* ZrSiO4 (I41/amd), La on Zr's site next to N on O's site, charge 0, spin 1, about Cs symmetry, nucleus: Zr with 7 O at 2.05 to 2.30 Å and 1 N at 2.29 Å, 2.29 Å from the atom with the most spin: PBEsol on HSE06 geometries (remark: the ground state is unsure; the isotropic part is numerically unsure by about 3 MHz; the isotropic part lacks core polarization) ⁹¹Zr Fermi contact term A_iso 8.40 MHz
* monoclinic zirconium dioxide, complex of a Si-on-Zr substitution and a Ta-on-Zr substitution, charge 0, spin 1/2, about C1 symmetry, nucleus: Ta with 7 O at 1.95 to 2.27 Å, part of the defect, 3.74 Å from the atom with the most spin: DD-PBE0 on HSE06 geometries (remark: this charge is never the stable one) atomic spin population (Voronoi partitioning) 0.010 electrons